Simulation summary

crystal; symmetry; case; method; result
ordered Cd₀.₁₂₅Zn₀.₈₇₅Te; No. 156; -; GGA-PBEsol; hole mass (harmonic mean over directions) 0.301 m_e
Ag₃Ga; No. 221; -; r²SCAN; volume 16.9 Å³ per atom
YUO₄; No. 123; +1.6% biaxial strain in the (001) plane; MACE-MPA-0 (machine-learned potential); "energy relative to the unstrained cell 9.196 meV/atom; mean in-plane stress, positive in tension 6.983 GPa"
MgRh₄CoGa₂; No. 123; +3.6% shear strain between [001] and [110]; v2-sregTM; "density of states within about 0.2 eV of the Fermi level 0.704 states/eV per atom; spin polarisation near the Fermi level -31.24 %; largest spin moment on one atom 1.977 μB"